wakefieldite (YVO₄) was studied in DFT (PBEsol), where its electron effective mass equals 1.11 m_e.

Within rev-vdW-DF2, Ta2Pd (space group Fmmm) (remark: doubtful: it includes the strain energy of another functional's geometry) is found to have an enthalpy of formation of -0.2 eV atom⁻¹.

Within vdW-DF-C09, a Pb atom occupying a Mg lattice site (6-fold site) in hexagonal Sr-Mg compound SrMg₅ (space group P6/mmm) (6.67% Pb doping) is found to have a density of states N(E) averaged over approximately EF ± 0.4 eV of 0.507 states/eV per atom.

Within HSE06 hybrid DFT, the (101̄1) surface of rhombohedral Ta-Al compound Ta₆Al₇ (space group R3̄m) (8.7 Å slab) is found to have a calculated bandgap energy of 0.0 eV.

A neutral vacancy on the Ta sublattice in a sheet of zirconium tantalum selenide (Zr₂TaSe₆) (36-site supercell) was studied in DFT-LDA, where its electron work function equals 5.8 eV.

A (110) thin film of Mn-Pt-Al compound MnPt₂Al (thickness of about 12 Å, with substitution of the outermost Al by Ga) was studied in r2SCAN meta-GGA, where its density of states N(E) averaged over approximately EF ± 0.2 eV equals 0.333 states/eV per atom, its spin polarisation in the vicinity of the Fermi level equals -6.62 % and its maximum spin magnetic moment on a single atom equals 4.470 μB.

A Sn atom occupying a Zn lattice site in rhombohedral Sc-Ru-Zn-Ga compound Sc₄Ru₂ZnGa (space group R3̄m) (1 out of 4) was studied in DFT (PBEsol), where its density of states N(E) averaged over approximately EF ± 0.4 eV equals 0.542 states/eV per atom.

Within DFT (PBEsol), a (101̄0) thin film of Co-Pd compound CoPd (~9 Å thick ({211} of the parent cubic lattice)) is found to have a magnetic moment per atom of 1.0 μB/atom.

Within PBEsol+DMFT, Zr4NiP (space group P4/mcc) is found to have a calculated bandgap energy of 0.0 eV.

Within BEEF-vdW, orthorhombic Sr-Pt-Zn-In compound Sr₂Pt₃Zn₄In (space group C222) is found to have a density of states N(E) averaged over approximately EF ± 0.4 eV of 0.395 states/eV per atom.

Within r2SCAN meta-GGA, a neutral Ru-on-La antisite (3-fold site) in CaLa2Ru (space group C2/m) (24-atom cell) is found to have a density of states N(E) averaged over approximately EF ± 0.4 eV of 0.818 states/eV per atom.

Within DFT (PBEsol), Li substituting for Zn in SrIrZn2 (space group P63/mmc) (1 in 16) is found to have a substitution energy of 0.4 eV.

The (112̄0) surface of hexagonal Nb-Au compound NbAu₂ (space group P6/mmm) (9.2 Å slab) was studied in r2SCAN meta-GGA, where its density of states N(E) averaged over approximately EF ± 0.2 eV equals 0.942 states/eV per atom.

Within BEEF-vdW, a Se atom occupying a Hg lattice site in stannite Cu₂HgSnTe₄ (1 out of 4) (remark: doubtful: it includes the strain energy of another functional's geometry) is found to have a substitution energy of 1.2 eV.

Within r2SCAN meta-GGA, a neutral N vacancy (site 6 of 8) in ZnN6 (space group C2) (42-atom cell, Zn-rich) is found to have a formation energy E_f of 0.6 eV.

The (10-10) surface of Al3AsSb2 (space group P63mc) (11.0 Å film) was studied in HSE06 hybrid DFT, where its surface formation energy equals 0.5 J/m².

Within N12, a neutral vacancy on the Mo sublattice in tetragonal CaMo₂Ge₂C (space group P4/mmm) (pure-element reservoirs, 24-atom supercell) (remark: doubtful: it includes the strain energy of another functional's geometry) is found to have a formation energy E_f of 3.3 eV.

Within r2SCAN meta-GGA, PtNi2Si3 (space group R3m) is found to have a density of states N(E) averaged over approximately EF ± 0.4 eV of 0.391 states/eV per atom.

Within MACE-MPA-0 (machine-learned potential), a neutral vacancy on the W sublattice (site 2 of 2) in hP16-WB₃ (space group P6₃/mmc) (48-atom cell, B-rich growth conditions) is found to have a formation energy E_f of 2.0 eV.

Within r2SCAN meta-GGA, a neutral vacancy on the Ge sublattice (site 1 of 6) in triclinic Ge₆SiC (space group P1) (32-site supercell) is found to have a density of states N(E) averaged over approximately EF ± 0.4 eV of 0.190 states/eV per atom.

A neutral Cu interstitial in CaCu2Al (space group R-3m) (32-atom cell, from the pure elements) was studied in r2SCAN meta-GGA, where its formation energy E_f equals 0.7 eV.

The (101̄0) surface of hexagonal calcium palladium arsenide (Ca₂Pd₆As₃) (space group P6̄2m) (6.3 Å slab) was studied in DFT (PBEsol), where its surface formation energy equals 1.0 J/m².

orthorhombic K₂FeC₄O₄ (space group Fddd) was studied in GW (G0W0 from r²SCAN), where its calculated largest energy gap near the Fermi level equals 5.847 eV and its calculated energy of the lowest unoccupied state relative to the highest occupied state equals 5.847 eV.

SrCaCu2Cl8 (space group I422) was studied in PET-OMat-S (machine-learned potential), where its volume per atom equals 24 Å^3/atom.